{"formula": "Pb2Sb2Te5", "sg": "P-3m1, No. 164", "xc": "r2SCAN+rVV10", "exfoliation energy per unit area [meV Å⁻²]": 19.4, "IP of the freestanding monolayer [eV]": 5.25, "areal magnetization of an isolated monolayer [μB per nm²]": 0, "calculated ΔE (lowest direct gap − fundamental gap, free-standing 1L) [eV]": 0.05, "calculated band gap increase from bulk to freestanding monolayer [eV]": 0.46}
{"formula": "Si2O3ClF", "sg": "Pc, No. 7", "xc": "r2SCAN+rVV10", "exfoliation energy per unit area [meV Å⁻²]": 8.9, "IP of the freestanding monolayer [eV]": 8.68, "areal magnetization of an isolated monolayer [μB per nm²]": 0, "calculated ΔE (lowest direct gap − fundamental gap, free-standing 1L) [eV]": 0.05, "calculated band gap increase from bulk to freestanding monolayer [eV]": 0.35}
{"formula": "ZrIBr", "sg": "P-3m1, No. 164", "xc": "r2SCAN+rVV10", "exfoliation energy per unit area [meV Å⁻²]": 17.3}
{"formula": "Pb3O4", "sg": "C2/m", "xc": "r2SCAN+rVV10", "exfoliation energy per unit area [meV Å⁻²]": 40.8}